Task: estimate the r²SCAN+rVV10 result for the reaction Si-H + H2O → Si-OH + H2 of one molecule with one Si-H bond in a-SiN:H with 20 at.% H (Si44N62H26 model) (at one 1.48 Å bond picked for a low product, with the attacked Si bonded to 1 H and 3 N, and the leaving H to 1 Si, with the molecule beside it, before it reacts) (remark: the glass is a bond-switching model).
Answer: Bader effective charge of the Si being attacked 3.00 e, leaving H Bader charge -0.67 e, QTAIM charge of the molecule's O atom -1.25 e and QTAIM charge of the transferred H atom 0.62 e

Q: What does RPBE give for the Σ43 (335)[1-10] symmetric tilt grain boundary in fcc Rh (remark: the same calculation in r2SCAN missed its lab check; a lower structure may exist; may depend on the cell's size)?
A: The interfacial energy of the grain boundary is 1.090 J m⁻².

Task: estimate the DD-PBE0 on HSE06 geometries result for a V_{N}-Fe_{Ga} pair in alpha-GaN (charge +3, spin 5/2, about C3v symmetry, nucleus: Ga with 4 N at 1.93 to 1.95 Å, 5.0 Å from the atom with the most spin, mean of 3 alike).
Answer: nuclear quadrupole coupling constant (NQCC) of gallium-69 -8.19 MHz and atomic spin population (Voronoi partitioning) 0.000 electrons

Q: What does harmonic transition-state theory on rev-vdW-DF2 give for the reaction (Cp)* → CHCHCHCHCH* on Si-terminated TaSi2(10-12) (remark: this method missed its lab check on barriers)?
A: The log10 of the forward rate coefficient in s⁻¹ at 200 °C is 1.7, the log10 of the forward rate coefficient in s⁻¹ at 300 °C is 3.6, the log10 of the forward rate coefficient in s⁻¹ at 400 °C is 4.9 and the base-10 logarithm of the reverse reaction rate constant in s⁻¹ at 300 °C is 1.7.

Task: estimate the transition-state theory on rev-vdW-DF2//r²SCAN+rVV10 (no better than guessing on published processes) result for the initial uptake of tricarbonyl(trimethylenemethane)ruthenium after the inhibitor acetylacetone (enol) (100 Pa; a layer with a one-molecule gap in each cell wherever it stays) on clean ruthenium (0001) versus OH-terminated amorphous SiO2 (4.1 OH/nm²) (P_prec = 10 Pa) (remark: this method missed its lab check on sticking probabilities; first steps on ideal surfaces, not a film's selectivity; one patch of a glass that a learned potential made; the reference surface relaxed to a lower form; the slab has a lower form; this approach missed its lab check on selectivity; uptake on Ru(0001) is rough).
Answer: log10(R_Ru(0001)/R_SiO2) for uptake at 150 °C 7.5

Q: What does HSE06 (partly with r²SCAN force constants) + T-matrix and Boltzmann transport give for the point defect P_{O} in sapphire (Al2O3) (neutral spin-1/2 center, direction-averaged) (remark: the same calculation in r2SCAN missed its lab check; leaves out scattering by the defect's spin or reorientation)?
A: The defect density threshold for 10% suppression of κph at T = 300 K is 2.9e+19 per cm³ and the defect density threshold for 50% suppression of κph at T = 300 K is 4.7e+20 per cm³.

Q: What does r²SCAN+rVV10 give for the removal of one surface atom as SiH2(g) on H/Si(111), coverage 1.3 H nm⁻², adsorbed on the clean 2×2 adatom/rest-atom reconstruction (1.53 nm^2 surface supercell) (remark: not checked against measurements; an upper bound)?
A: The removal energy at the easiest site found, with any ligands taken from the surface is 5.22 eV.

Task: estimate the binary-encounter-Bethe (BEB) theory on Hartree-Fock orbitals with an ωB97M-V threshold result for gaseous iPr (name: isopropyl radical) (remark: not checked against measurements).
Answer: total electron-impact ionization cross section Q_ion(8 eV) 0.0517 Å², total electron-impact ionization cross section Q_ion(10 eV) 0.306 Å², total electron-impact ionization cross section Q_ion(12 eV) 0.532 Å², total electron-impact ionization cross section Q_ion(15 eV) 1.04 Å², total electron-impact ionization cross section Q_ion(20 eV) 2.83 Å² and total electron-impact ionization cross section Q_ion(30 eV) 5.58 Å²

Q: What does r²SCAN+rVV10 give for the reaction [C5H5N]H* + Ru(EtCp)2 → [C5H5N]Ru(EtCp)* + EtCpH (Ru(EtCp)2 = bis(ethylcyclopentadienyl)ruthenium) at a full inhibitor layer of pyridine (bound by pyridine + H* → C5H6N*; 1.4 per nm²) on amorphous TiO2 with 4.1×10¹⁴ OH/cm² (simulation cell cross-section 1.46 nm²) (remark: not checked against measurements; one patch of a glass that a learned potential made; the reference layer relaxed to a lower form)?
A: The ETS − E(separated reactants) is 1.65 eV, the activation energy Ea referenced to the adsorbed state is 2.63 eV, the energy change of reaction from isolated reactants to adsorbed products is -0.02 eV and the E(separated products) − E(separated reactants) is 0.57 eV.

Task: estimate the r2SCAN result for MgO (Fm-3m) (under [110] uniaxial tensile stress) (remark: past the first instability in r2SCAN).
Answer: length of the most stretched Mg–O bond at 17.5% tensile strain 2.299 Å, length of the most stretched Mg–O bond at 20% tensile strain 2.331 Å, length of the most stretched Mg–O bond at 22.5% tensile strain 2.364 Å, length of the most stretched Mg–O bond at 25% tensile strain 2.397 Å, length of the most stretched Mg–O bond at 27.5% tensile strain 2.431 Å and length of the most stretched Mg–O bond at 30% tensile strain 2.465 Å

Task: estimate the vdW-DF2 result for ZnMe2 adsorbed on bare Cu(111) (coverage 1.14 per nm², reacted: split into ZnCH3 (on Cu) and CH3 (on Cu), 1 Zn-C bond opened) (remark: the same calculation in r2SCAN+rVV10 missed its lab check).
Answer: reactive adsorption energy from the gas (negative if exothermic) -0.34 eV

Task: estimate the HSE06 result for a dangling bond of O3≡Si• type near the SiO2/Si0.75Ge0.25(001) interface (Si0.75Ge0.25 strained to Si) (3.6 Å into the amorphous SiO2 from interface 2, total charge 0, reaction: Si-H + H2O → Si-OH + H2) (remark: one path at one site in one model; an end point may not be fully relaxed; the products have a lower arrangement; not checked against measurements).
Answer: Ea,rev 1.93 eV

Task: estimate the ωB97X-D3(BJ) result for gaseous GaO2⁻ (singlet, anion of: gallium dioxide).
Answer: Ga–O interatomic distance (central atom to ligand) 1.683 Å and bond angle ∠(O–Ga–O) 180 degrees

Q: What does LAK on r²SCAN geometries give for an O atom (bonded to 1 In, 1 Ga and 1 Zn; 3.72 Å from the defect) at an O vacancy (charge 0; the missing O was bonded to 1 In, 1 Ga and 1 Zn; nearest metals Zn at 1.6 Å, Ga at 1.9 Å, In at 1.9 Å, Ga at 2.6 Å and Ga at 3.0 Å) in amorphous InGaZnO4 (a-InGaZnO4) (remark: such values missed their lab check; a learned potential made the glass)?
A: The C_Q(¹⁷O) is 3.95 MHz.

Task: estimate the r²SCAN+rVV10 result for a freestanding (001)-oriented ZrO2 thin film 8 cation layers thick, cut from the ferroelectric orthorhombic Pca2_1 phase (polar axis: c, substitution: O → 2 F, substitutions per face per cell: 2, cell area: 27 Å², face labels: by as-cut polarization) (remark: not checked against measurements; the film left that phase as it relaxed, and what it became depends on the search).
Answer: average Bader charge on the cations of cation plane 7, counting from the surface with positive polarization charge 2.68 e and average Bader charge on the cations of cation plane 8, counting from the surface with positive polarization charge 2.78 e

Task: estimate the r2SCAN result for the point defect Fe_{Si} in β-SiC (q = +1, spin S = 1/2).
Answer: Fe off-site displacement Δr 0.00 Å

Q: What does PBE0-D3(BJ)//ωB97X-D3(BJ) give for the loss of I⁻ from OsI3 on gas-phase electron attachment to leave neutral OsI2 (remark: not checked against measurements)?
A: The thermochemical threshold at 0 K is -0.70 eV.

Task: estimate the scalar-relativistic CCSD(T) result for the isolated neutral Na–Kr diatomic system (lowest-lying state found, measured from the free-atom dissociation limit) (remark: not checked against measurements).
Answer: energy relative to the separated atoms at R = 0.2 Å 7618.1 eV, energy relative to the separated atoms at R = 0.25 Å 4797.2 eV, energy relative to the separated atoms at R = 0.3 Å 3146.0 eV, energy relative to the separated atoms at R = 0.35 Å 2140.7 eV, energy relative to the separated atoms at R = 0.4 Å 1511.3 eV and energy relative to the separated atoms at R = 0.45 Å 1105.1 eV

Q: What does r²SCAN on HSE06 geometries give for a V_{Al}-C_{N} pair in wurtzite AlN (P63mc) (charge -1, spin 1/2, about Cs symmetry, nucleus: Al with 4 N at 1.87 to 1.89 Å, 1.87 Å from the atom with the most spin, mean of 2 alike) (remark: this charge is never the stable one)?
A: The ²⁷Al quadrupolar coupling constant is -3.49 MHz and the atomic spin population (Voronoi partitioning) is -0.002 electrons.

Task: estimate the optB88-vdW//rev-vdW-DF2 result for cyclo-CCCCHCH(O)CH adsorbed on Mo(110) (remark: the same calculation in rev-vdW-DF2 missed its lab check; some starts fell apart, so it may be short-lived).
Answer: reaction energy to form it from the gases H2O, CH4 and H2 5.88 eV

Q: What does r²SCAN ΔSCF on r²SCAN+rVV10 geometries give for a Si atom (bonded to 2 N and 2 C) of intact adsorbed SiMe2(NMe2)2 on Ir(111) slab with a p(2×2) array of O adatoms in threefold fcc positions (¼ monolayer) (surface coverage 0.98 nm⁻²) (remark: its lab check passed, but had no case like this; the hole is probably overscreened in this small cell)?
A: The Si 2p3/2 binding energy (referenced to the Fermi level, calibrated to one measured line) is 100.94 eV.

Task: estimate the rev-vdW-DF2//r²SCAN+rVV10 result for the reaction Mg(CO)* + 2 F* → Mg vacancy + MgF2(CO)(g) at a top Mg atom (originally bonded to 5 F) on MgF2(110) (1.58 nm² cell) (remark: not checked against measurements).
Answer: ΔE_des of the etch product 5.49 eV

Task: estimate the r²SCAN molecular dynamics result for one impact of a neutral 8 eV He atom on clean W(100) surface (normal incidence, impact parameters 0.90 Å to top-layer W and 1.31 Å to W at depth 1.5 Å, slab at 0 K, depth measured from the topmost host atom, positive inward) (remark: one trajectory, not a mean).
Answer: kinetic energy of the impinging particle at a simulation time of 19.8 fs 5.07 eV, kinetic energy of the impinging particle at a simulation time of 23.9 fs 6.06 eV, kinetic energy of the impinging particle at a simulation time of 31.1 fs 7.11 eV, kinetic energy of the impinging particle at a simulation time of 38.1 fs 7.33 eV, kinetic energy of the impinging particle at a simulation time of 44.9 fs 7.53 eV and kinetic energy of the impinging particle at a simulation time of 51.8 fs 7.60 eV

Q: What does rev-vdW-DF2//r²SCAN+rVV10 give for the reaction SiCl3* + H* → SiCl2* + HCl(g) (elimination from an adsorbed fragment; the group's Cl leaves with the other site's H, and its Si atom bonds to that site) at the two atoms of one dimer (Ge-SiCl3 and Ge-H) on otherwise H-covered Si(001)-2×1 (2.36 nm² cell) (remark: not checked against measurements)?
A: The ΔE_rxn (separated products) is 1.98 eV, the surface reaction energy excluding product desorption is 1.75 eV and the E_des (product) is 0.23 eV.